Calculated properties

HfSi (Pnma), stoichiometric composition | r²SCAN + transition-state theory with r²SCAN vibrations (remark: this method missed its lab check on diffusion in compounds; a lower path may exist) | activation energy for net-transport (non-tracer) diffusion of whole formula units along the b axis at 300 °C 5.68 eV | log10 of the mass-transport (not tracer) diffusion coefficient of whole formula units in cm²/s at 100 °C along the b axis -76.5 | log10 of the mass-transport (not tracer) diffusion coefficient of whole formula units in cm²/s at 300 °C along the b axis -49.8 | log10 of the mass-transport (not tracer) diffusion coefficient of whole formula units in cm²/s at 400 °C along the b axis -42.4 | D0,b(formula unit), net transport, not tracer 1 cm²/s | b-axis activation volume for net diffusive transport of whole formula units (not tracer diffusion) 1.39 atomic volumes
AlH(CH3)Cl_ads → Al(CH3)Cl_ads + H_ads on aluminum-terminated RuAl(100) | RPBE//rev-vdW-DF2 (remark: this method puts whole depositions too far uphill) | ΔE_rxn (species adsorbed separately) 0.70 eV
low-density a-InGaZnO4 model with ρ = 5.53 g·cm⁻³, In atom (neighbours O at 2.07, 2.15, 2.23, 2.24, 2.25 and 2.34 Å; nearest metal Ga at 3.09 Å; 4.01 Å from the defect) at an O vacancy (charge +1; the missing O was bonded to 2 In and 1 Zn; nearest metals In at 2.1 Å, In at 2.1 Å, Zn at 2.7 Å, Zn at 3.6 Å and Zn at 3.7 Å) | HSE06 on r²SCAN geometries (remark: not checked against measurements; a learned potential made the glass; it may ionize in a larger cell; this method's Ga and In couplings were 30 to 70% too small in two measured radicals; the isotropic part lacks core polarization; this form is never the stable one in HSE06) | ¹¹⁵In isotropic hyperfine coupling constant 70.6 MHz | ¹¹⁵In HFCC (smallest-magnitude principal component) 70.4 MHz | principal hyperfine parameter Aii of ¹¹⁵In (second largest in magnitude) 70.5 MHz | largest-magnitude eigenvalue of the In-115 hyperfine matrix 71.0 MHz
indium zinc oxide (amorphous, 2 In per 1 Zn), In atom (neighbours O at 2.06, 2.08, 2.10, 2.19 and 2.23 Å; nearest metal Zn at 3.20 Å; 4.65 Å from the defect) at an O vacancy (charge +1; the missing O was bonded to 1 In and 3 Zn; nearest metals Zn at 1.9 Å, Zn at 2.4 Å, In at 2.4 Å, Zn at 2.5 Å and In at 3.3 Å) | LAK on r²SCAN geometries (remark: a learned potential made the glass; this form is never the stable one in HSE06) | s contribution to the local spin moment in the PAW sphere -0.002 electrons | atomic p spin population (PAW sphere) -0.002 electrons | local d spin magnetization in the PAW sphere 0.000 electrons
gas-phase reaction Al(N(CH3)2)I2 → Al(N(CH3)2)I + I | r²SCAN+rVV10//PBE0-D3(BJ) (remark: not checked against measurements) | heat of reaction, ΔH, at 298 K 329.0 kJ mol⁻¹
interstitial F in a stack of orthorhombic Hf0.5Zr0.5O2 between TiN(111) electrodes with 5.6 more O per nm², 1.6 angstrom beneath interface no. 1 within the electrode, 6.3×10¹³ per square centimetre | r2SCAN (remark: one site in one model; the defect moves or rebonds away from this site; the oxide holds a little charge at the Fermi level; only its sign was checked against measurements) | electron Schottky barrier shift (positive if the effective work function rises) 0.10 eV
amorphous SiO2 with 4.1 × 10¹⁴ Si-CH3 groups/cm², etch step (*O)2Si(CH3)2 + HCl(g) → (*O)SiCl(CH3)2 + *OH (HCl breaking the Si-O back bond), cleavage of the 1.65 Å bond of the Si initially coordinated by O at 1.64 and 1.65 Å and C at 1.84 and 1.85 Å, cell area 1.45 nm² | HSE06-D3(BJ)//r²SCAN+rVV10 with a ωB97M-V cluster correction (remark: r2SCAN+rVV10 missed its lab check on barriers; may include the release of crowding strain; one patch of a glass that a learned potential made; one site of one small amorphous model) | reaction barrier measured from the adsorbed initial state 1.42 eV | saddle-point energy relative to the separated-reactant asymptote 1.12 eV | Ea,rev 0.74 eV
a free-standing (100) film of 6 cation layers cut from antipolar orthorhombic (Pbca) ZrO2, indexed on a 10.1 × 5.3 × 5.1 Å cell, with 2 NH3 taken up on each face per 27 Å² cell | one-shot HSE06 on r²SCAN+rVV10 orbitals and geometries (remark: not checked against measurements; sensitive to the arrangement of H; the k-mesh can miss a band edge) | bulk-referenced electron affinity (average of the two surfaces) -0.17 eV
first intermediate in the aqueous cleavage of the Si-N bond of Si(NH2)F2-NHSiH3 (a cluster model of silicon nitride) by HF with H3O⁺, 3 further explicit waters, etchant at 1 mol/L, its parts already together, associative path; at this point: adduct | B3LYP-D4/C-PCM | distance between the central Si and the leaving N 1.704 Å | length of the new Si-O bond 1.723 Å | angle between the newly bound group and the leaving group at the reaction center 124 deg
aqueous protolytic equilibrium [In(HO2)(H2O)5]²⁺ ⇄ [In(HO2)(OH)(H2O)4]⁺ + H⁺, ligand, in any protonation state: peroxide | DLPNO-CCSD(T)/CBS//B3LYP-D4 plus ωB97M-V/SMD solvation with no outer waters and a literature proton hydration energy (remark: the same calculation in ωB97M-V/SMD missed its lab check; the method's mean absolute error on like measurements is 4.4 log units) | negative base-10 logarithm of the acid dissociation constant at 25 °C 1.0
wurtzite Al0.67Sc0.33N with La on 8.33% of the cation sites, (0001) film at -3% biaxial strain, one quasi-random Al28Sc16La4N48 cell, single domain | PBEsol (remark: the same calculation in r2SCAN+rVV10 missed its lab check) | effective piezoelectric coefficient d33,f of a clamped film along the film normal 7.67 pm/V
bare Ru(0001), reaction RuCpEt(CO)2 → C9H9O2Ru* + H* (by C-H scission; RuCpEt(CO)2 = dicarbonyl(cyclopentadienyl)(ethyl)ruthenium) at a full inhibitor layer of acetic acid (bound by AcOH → C2H3O2* + ½ H2; 7.6 per nm²), less one molecule per cell,, 1.57 nm² cell, gas at 10 Pa | transition-state theory on rev-vdW-DF2//r²SCAN+rVV10 (remark: not checked against measurements; a by-product's leaving isn't counted; a product has no bond to the surface, and might desorb; assumes that the H is carried off; other bonds change too; with estimated vibrations) | lg(r_net / s⁻¹) per site, competing pathways excluded, T = 150 °C -12.6 | lg(r_net / s⁻¹) per site, competing pathways excluded, T = 250 °C -10.8 | lg(r_net / s⁻¹) per site, competing pathways excluded, T = 350 °C -9.5
amorphous Al2O3 with 7.2 OH/nm², reaction O-H* + Mo(NtBu)2(NMe2)2 → O-Mo(NtBu)2(NMe2)* + HNMe2 (Mo(NtBu)2(NMe2)2 = bis(tert-butylimido)bis(dimethylamido)molybdenum) at a full inhibitor layer of acetylacetone (enol) (bound by Hacac + OH* → C5H7O2* + H2O; 3.6 per nm²), lateral cell area: 1.11 nm² | HSE06-D3(BJ)//r²SCAN+rVV10 (remark: not checked against measurements; a surface atom is drawn up, over an unknown barrier; an unconfirmed saddle; one patch of a glass that a learned potential made; the slab has a lower form) | ΔE‡ relative to the separated reactants 1.06 eV | ΔETS = ETS(with inhibitor) − ETS(without inhibitor), best site on each surface 2.27 eV
[Ga(H2O)6]^3+ + NCS^- <=> [Ga(NCS)(H2O)5]^2+ + H2O (aqueous), ligand, in any protonation state: thiocyanate | DLPNO-CCSD(T)/CBS//B3LYP-D4 plus ωB97M-V/SMD solvation with no outer waters (remark: the same calculation in ωB97M-V/SMD missed its lab check; the method's mean absolute error on like measurements is 9.5 log units) | log K for binding at 25 °C 9.0
a single Ir adatom on Ta(110) under 1.5% of biaxial tension | r²SCAN+rVV10 | shortest distance to an Ta atom at the transition state of the lowest-barrier hop 2.40 Å | hTS of the easiest hop (zero at the clean surface's outermost atom) 1.79 Å | Bader charge at the transition state of the lowest-barrier hop -1.16 e | abs(μ_spin) on the adatom (Hirshfeld, easiest-hop saddle) 0.00 Bohr magnetons
bare (110)-oriented molybdenum surface, C atom (bonded to 3 H and N; one of 8 alike) of intact adsorbed Hf(NMe2)4, coverage = 0.89/nm2 | r²SCAN on r²SCAN+rVV10 geometries (remark: the hole is probably overscreened in this small cell; a charge-transfer final state, so the main line may lie higher) | q_Bader(C) with the core hole (hole charge included) -0.77 e | ΔN_Bader of the adsorbate (core-hole state minus ground state, overestimates charge transfer) 0.76